First-principles data

* MgZrMo [P4/nmm]: r2SCAN meta-GGA energy of formation 0.01 eV per atom
* monoclinic Na2PaTe3 [C2/m]: r²SCAN+rVV10 electron density of states mass 11 m_e, effective density of conduction states at 300 K 8.8e+20 per cm³, distance to the next conduction band of its spin 0.00 eV, hole density of states mass 30 m_e, effective density of valence states at 300 K 4.1e+21 per cm³, distance to the next valence band of its spin 1.08 eV
* Rb2TlNi2F7 [I4/mmm]: r²SCAN+U electron density of states mass 5.7 m_e, effective density of conduction states at 300 K 3.4e+20 per cm³, distance to the next conduction band of its spin 0.00 eV, hole mass 2.0 m_e, hole density of states mass 4.8 m_e, effective density of valence states at 300 K 2.6e+20 per cm³
* rhombohedral Rb4Np3PuS8 [R-3m]: r²SCAN+rVV10 site moments (Pu) 4.79 μB
* Y3MgC3 [Pmma]: r²SCAN+rVV10 interband ε2 (3 eV) 8.6, interband ε2 (5 eV) 5.2
* tetragonal La2ZrN2Se2 [I4/mmm]: r2SCAN meta-GGA electron mass (in the ab plane) 0.23 m_e
* monoclinic Li2Mg2TeO6 [C2/m]: r2SCAN meta-GGA volume 10.4 Å³ per atom
* Bi2O3 [Pbcn]: r2SCAN meta-GGA distance to the next valence band 0.00 eV
* monoclinic ordered Hf0.75Zr0.25Si [Pm]: r2SCAN meta-GGA field gradient Vzz (Zr) -1.84 ×10²¹ V/m², field gradient's asymmetry (Zr) 0.07, quadrupole coupling size (Zr) 7.81 MHz, highest NQR line (Zr) 2.34 MHz
* Cs4NpO5 [I4/m]: HSE06 hybrid DFT theoretical band gap 3.47 eV
* monoclinic Ca3Pa2ZrN6 [C2/m]: r2SCAN meta-GGA energy of formation -1.69 eV per atom
* monoclinic CuHgMn2O6 [C2/m]: r²SCAN+U volume 14.3 Å³ per atom